DFT results

According to r²SCAN, Ba8In2Si (space group C2/m) has a formation energy of -0.35 eV per atom.
According to r²SCAN, B2 Rh6 Sn5 (space group No. 189) has an interband ε2 (0.5 eV) of 52, an interband ε2 (0.75 eV) of 48, an interband ε2 (1 eV) of 34, an interband ε2 (1.25 eV) of 18, an interband ε2 (1.5 eV) of 20 and an interband ε2 (2 eV) of 18.
According to r²SCAN, Bi2 Ti4 W1 (space group No. 140) has a states at Fermi level with spin-orbit coupling of 0.44 per eV per atom.
According to r²SCAN, face-centered cubic barium metal has an electrons per atom (filled shells, Ba 5p) of 6.0 and a band centre from the Fermi level (filled shells, Ba 5p) of -14.81 eV.
According to r²SCAN, P2 Ru1 V1 (space group No. 26) has a volume of 13.4 Å³ per atom.
According to r²SCAN, Al3 La2 Pd4 (space group No. 64) has a colour CIELAB (L*) of 77, a colour CIELAB (a*) of 1, a colour CIELAB (b*) of 4 and a colour CIELAB (C*) of 4.
According to r²SCAN, SrHfRh (space group P4/nmm) has a plasma frequency of 2.91 eV, a rms Fermi velocity of 3.26 ×10⁵ m/s, a resistivity times mean free path of 21.0 ×10⁻¹⁶ Ω m², a lowest plasma frequency of 1.67 eV, a highest plasma frequency of 3.36 eV and a resistivity times mean free path along best axis of 16.1 ×10⁻¹⁶ Ω m².
At the r²SCAN level, barium hexafluorogermanate (BaGeF6) (space group No. 166) shows an electrons per atom (filled shells, Ba 5p) of 6.0, a band centre from the valence band top (filled shells, Ba 5p) of -8.50 eV, an electrons per atom (filled shells, Ge 4s) of 0.5, a band centre from the valence band top (filled shells, Ge 4s) of -6.47 eV, an electrons per atom (filled shells, Ge 4p) of 0.7 and a band centre from the valence band top (filled shells, Ge 4p) of -3.79 eV.
According to r²SCAN, Al2 Sc4 Zr1 (space group No. 166) has an elastic constant (C11) of 130 GPa, an elastic constant (C12) of 66.0 GPa, an elastic constant (C13) of 33.4 GPa, an elastic constant (C33) of 114 GPa, an elastic constant (C44) of 49.3 GPa and an elastic constant (C14) of 19.2 GPa.
At the r²SCAN level, BaAg2SiS4 (space group I222) shows a distance to the next valence band of 1.38 eV.
According to r²SCAN, B12 Sc1 Y1 (space group No. 123) has a formation energy of -0.36 eV per atom.
At the r²SCAN level, Al1 Ba1 Pd1 (space group No. 198) shows a mean Bader charge (Ba) of 1.22 e, a mean Bader charge (Pd) of -2.23 e and a mean Bader charge (Al) of 1.02 e.